crystal  symmetry  method  result
Cs3NiF7  P4/mbm  r2SCAN+U  field gradient Vzz (Ni) -0.59 ×10²¹ V/m²; field gradient's asymmetry (Ni) 0.35; quadrupole coupling size (Ni) 2.32 MHz; highest NQR line (Ni) 1.18 MHz
NaO3TiTl  C2/c, No. 15  r2SCAN meta-GGA  field gradient Vzz (Na) -0.68 ×10²¹ V/m²; field gradient's asymmetry (Na) 0.11; quadrupole coupling size (Na) 1.72 MHz; highest NQR line (Na) 0.860 MHz; field gradient Vzz (Tl) 12.3 ×10²¹ V/m²; field gradient's asymmetry (Tl) 0.68
BrCl6CuFr2  I4/mmm, No. 139  r2SCAN+rVV10  field gradient Vzz (Br) 109 ×10²¹ V/m²; field gradient's asymmetry (Br) 0.00; quadrupole coupling size (Br) 810 MHz; highest NQR line (Br) 405 MHz
CaCu6Ge2  P4/mmm, No. 123  r2SCAN meta-GGA  field gradient Vzz (Ca) -0.14 ×10²¹ V/m²; field gradient's asymmetry (Ca) 0.00; quadrupole coupling size (Ca) 0.135 MHz; highest NQR line (Ca) 0.029 MHz; field gradient Vzz (Ge) 7.37 ×10²¹ V/m²; field gradient's asymmetry (Ge) 0.00
AsSnTe3Tl  P21/m, No. 11  r2SCAN+rVV10  field gradient Vzz (Tl) 8.36 ×10²¹ V/m²; field gradient's asymmetry (Tl) 0.59; field gradient Vzz (Sn) 0.89 ×10²¹ V/m²; field gradient's asymmetry (Sn) 0.89; field gradient Vzz (As) -14.2 ×10²¹ V/m²; field gradient's asymmetry (As) 0.28
GeMn3Sn2  P6/mmm, No. 191  r2SCAN meta-GGA  field gradient Vzz (Mn) -7.45 ×10²¹ V/m²; field gradient's asymmetry (Mn) 0.73; quadrupole coupling size (Mn) 59.4 MHz; highest NQR line (Mn) 16.5 MHz; field gradient Vzz (Sn) -23.1 ×10²¹ V/m²; field gradient's asymmetry (Sn) 0.00
PrTaO4  P21/c  r2SCAN meta-GGA  field gradient Vzz (Ta) 11.3 ×10²¹ V/m²; field gradient's asymmetry (Ta) 0.67; quadrupole coupling size (Ta) 864 MHz; highest NQR line (Ta) 176 MHz
GeHf3Ru3Si2  P-62m, No. 189  r2SCAN meta-GGA  field gradient Vzz (Hf) -6.14 ×10²¹ V/m²; field gradient's asymmetry (Hf) 0.41; quadrupole coupling size (Hf) 501 MHz; highest NQR line (Hf) 105 MHz; field gradient Vzz (Ru) 3.82 ×10²¹ V/m²; field gradient's asymmetry (Ru) 0.16
YGeSe  P4/nmm  r2SCAN meta-GGA  field gradient Vzz (Se) -3.79 ×10²¹ V/m²; field gradient's asymmetry (Se) 0.00
H7IO10S  P-1, No. 2  r2SCAN+rVV10  field gradient Vzz (S) 4.52 ×10²¹ V/m²; field gradient's asymmetry (S) 0.57; quadrupole coupling size (S) 7.58 MHz; highest NQR line (S) 3.99 MHz
LiNbO3-type LiO3Re  -  r2SCAN meta-GGA  field gradient Vzz (Li) 0.11 ×10²¹ V/m²; field gradient's asymmetry (Li) 0.08; quadrupole coupling size (Li) 0.110 MHz; highest NQR line (Li) 0.055 MHz; field gradient Vzz (Re) -6.21 ×10²¹ V/m²; field gradient's asymmetry (Re) 0.74
SnSrTe2  P4/mmm, No. 123  r2SCAN+rVV10  field gradient Vzz (Sr) 0.39 ×10²¹ V/m²; field gradient's asymmetry (Sr) 0.00; quadrupole coupling size (Sr) 2.85 MHz; highest NQR line (Sr) 0.474 MHz; field gradient Vzz (Sn) 1.12 ×10²¹ V/m²; field gradient's asymmetry (Sn) 0.00
F11SrTe2  Ibam, No. 72  r2SCAN meta-GGA  field gradient Vzz (Sr) 3.65 ×10²¹ V/m²; field gradient's asymmetry (Sr) 0.54; quadrupole coupling size (Sr) 26.9 MHz; highest NQR line (Sr) 4.37 MHz; field gradient Vzz (Te) -27.0 ×10²¹ V/m²; field gradient's asymmetry (Te) 0.06
RbK2Hg2Br7  I4/mmm  r2SCAN+rVV10  field gradient Vzz (Rb) 0.74 ×10²¹ V/m²; field gradient's asymmetry (Rb) 0.00; quadrupole coupling size (Rb) 2.40 MHz; highest NQR line (Rb) 1.20 MHz; field gradient Vzz (K) -0.71 ×10²¹ V/m²; field gradient's asymmetry (K) 0.00
CeF7Fr3  Cm, No. 8  r2SCAN+U  field gradient Vzz (Ce) 0.44 ×10²¹ V/m²; field gradient's asymmetry (Ce) 0.42
F3Ir2O2  C2/c, No. 15  r2SCAN meta-GGA  field gradient Vzz (O) -12.7 ×10²¹ V/m²; field gradient's asymmetry (O) 0.17; quadrupole coupling size (O) 7.88 MHz; highest NQR line (O) 2.35 MHz
Po2RbTi  C2/c, No. 15  r2SCAN+rVV10  field gradient Vzz (Rb) 0.59 ×10²¹ V/m²; field gradient's asymmetry (Rb) 0.58; quadrupole coupling size (Rb) 1.89 MHz; highest NQR line (Rb) 0.997 MHz; field gradient Vzz (Ti) -3.19 ×10²¹ V/m²; field gradient's asymmetry (Ti) 0.12
AlAs2Ni7  I4/mmm, No. 139  r2SCAN meta-GGA  field gradient Vzz (Al) -0.66 ×10²¹ V/m²; field gradient's asymmetry (Al) 0.00; quadrupole coupling size (Al) 2.36 MHz; highest NQR line (Al) 0.707 MHz; field gradient Vzz (As) -0.33 ×10²¹ V/m²; field gradient's asymmetry (As) 0.00
ordered Mg1.5Zn3.5Al  R-3m, No. 166  r2SCAN meta-GGA  field gradient Vzz (Al) -1.18 ×10²¹ V/m²; field gradient's asymmetry (Al) 0.00; quadrupole coupling size (Al) 4.18 MHz; highest NQR line (Al) 1.25 MHz
AsCs2NaO4  P21/m, No. 11  r2SCAN meta-GGA  field gradient Vzz (Na) 0.50 ×10²¹ V/m²; field gradient's asymmetry (Na) 0.25; quadrupole coupling size (Na) 1.25 MHz; highest NQR line (Na) 0.631 MHz; field gradient Vzz (As) -1.28 ×10²¹ V/m²; field gradient's asymmetry (As) 0.46
NdNi2P2  I4/mmm, No. 139  r2SCAN meta-GGA  field gradient Vzz (Ni) 1.46 ×10²¹ V/m²; field gradient's asymmetry (Ni) 0.00; quadrupole coupling size (Ni) 5.72 MHz; highest NQR line (Ni) 2.86 MHz; field gradient Vzz (P) 7.05 ×10²¹ V/m²; field gradient's asymmetry (P) 0.00
TiMo3Ga2C2  P3m1  r2SCAN meta-GGA  field gradient Vzz (Ti) 2.45 ×10²¹ V/m²; field gradient's asymmetry (Ti) 0.00; quadrupole coupling size (Ti) 14.6 MHz; highest NQR line (Ti) 3.13 MHz
CeNBr  P4/nmm  r2SCAN+rVV10  field gradient Vzz (Br) -4.00 ×10²¹ V/m²; field gradient's asymmetry (Br) 0.00; quadrupole coupling size (Br) 29.8 MHz; highest NQR line (Br) 14.9 MHz
InRu2Y2  Immm, No. 71  r2SCAN meta-GGA  field gradient Vzz (Y) -5.46 ×10²¹ V/m²; field gradient's asymmetry (Y) 0.22; field gradient Vzz (Ru) 0.99 ×10²¹ V/m²; field gradient's asymmetry (Ru) 0.79; quadrupole coupling size (Ru) 11.0 MHz; highest NQR line (Ru) 3.00 MHz